When the (1 1 0) facet of Na3Cl2Br (#139) (11.4 Å thick film) is calculated with PBE0@PBE, the valence band maximum below the vacuum level is 7.84 eV.
When the (11-20) surface of AlVC2 (P3m1) (6.8 Å film) is calculated with rev-vdW-DF2, the valence band maximum below the vacuum level is 4.55 eV.